compound; symmetry; functional; density of states at the Fermi level [per eV per atom]
Nb4Rh5Ga; Pmmm; r2SCAN meta-GGA; 0.70
Mn₂Rh₅SiB₂; P4/mbm; r2SCAN meta-GGA; 0.19
La₂Rh₃PtIn₂; P3m1; r2SCAN meta-GGA; 0.53
Gd₃Ni₁₃B₂; P6/mmm; r2SCAN meta-GGA; 0.54
Sr₂Pd₃In₅; Cmc2₁; r2SCAN meta-GGA; 0.48
Ca3Cu4Si2; C2/m; r2SCAN meta-GGA; 0.34
TiAgZn; P4/nmm; r2SCAN meta-GGA; 0.40
Y₆IrIn₂; Amm2; r2SCAN meta-GGA; 0.86
Nb₁₂PtAu₃; Pmmm; r2SCAN meta-GGA; 1.46
MnPt4Cu4; I4/mmm; r2SCAN meta-GGA; 0.51
Ba₂Au₄AlSi₃; P4̄m2; r2SCAN meta-GGA; 0.38
AgW₆Te₆; C2/m; r²SCAN+rVV10; 0.24
Ba2Ag3InGe4; P-4m2; r2SCAN meta-GGA; 0.35
SrLa₂Pt₂; P4/mbm; r2SCAN meta-GGA; 0.80
MoRu3; Pmm2; r2SCAN meta-GGA; 0.91
Y3Mg3PtGa2; P-62m; r2SCAN meta-GGA; 0.56
Ni₃Rh₂; R3̄m; r2SCAN meta-GGA; 0.95
Y₂Ni₃; Fdd2; r2SCAN meta-GGA; 0.65
BaLaRu₂Ge₂; P4mm; r2SCAN meta-GGA; 0.61
Rh2InGe; Pmmn; r2SCAN meta-GGA; 0.35
MgNi₂In₄; R3̄m; r2SCAN meta-GGA; 0.46
TiGe; Pnma; r2SCAN meta-GGA; 0.22
YCu2Ge2; P4/nmm; r2SCAN meta-GGA; 0.35
MgAu₂ZnAl; P3m1; r2SCAN meta-GGA; 0.22